r2SCAN meta-GGA run on Mg3MnTa2N6 (C2/m) finished: formation energy from the elements = -1.17 eV atom⁻¹
r2SCAN meta-GGA run on LaPd4Au2 (I4/mmm) finished: formation energy from the elements = -0.56 eV atom⁻¹
r2SCAN+U+rVV10 run on Ag2MnAuCl6 (P1) finished: formation energy from the elements = -0.78 eV atom⁻¹
r2SCAN meta-GGA run on Rb2AmP4O12 (I-4) finished: formation energy from the elements = -2.53 eV atom⁻¹